{"compound": "ZrVSi", "space_group": "#129", "method": "the relaxation of a second structure type (r2SCAN)", "DFT energy gap shift ΔEg on adopting the C1_b (half-Heusler) structure [eV]": 0.00, "volume difference of the half-Heusler phase relative to the original structure [%]": 13.7}